Simulation summary

BiSc₄Se₂ (space group No. 63); DFT (r2SCAN); width of hyperbolic range: 0.00 eV; mean interband ε2 from 800 to 2500 nm: 28
Sr7O(BO3)4 (space group C2/c); hybrid DFT (HSE06); calculated band gap: 5.8 eV
AgTlB₂Br₈ (space group No. 148); r²SCAN+rVV10; volume: 26 Å³/atom
Pd₂Li₆O₇ (space group No. 2); DFT (r2SCAN); mean Bader basin volume (Li): 3.1 Å³; mean Bader basin volume (Pd): 10.7 Å³; mean Bader basin volume (O): 14.4 Å³
OsZrAs (space group No. 189); DFT (r2SCAN); density: 11.9 g/cm³
AlZr₂ScN (space group No. 123); DFT (r2SCAN); volume: 17 Å³/atom
TlRhC₂O₆ (space group No. 148); DFT (r2SCAN); electron effective mass: 6.20 m_e
MgSi2 (space group R-3m); DFT (r2SCAN); shear modulus: 41.2 GPa; Young's modulus: 103 GPa; Poisson ratio: 0.26; density: 2.33 g/cm³; hydrostatic bulk modulus: 69.4 GPa; universal anisotropy index: 0.61